Simulation summary

## CaIrGaSn (space group Cmc21), (110) surface, 11.8 Å film
HSE06 results
work function Φ: 4.45 eV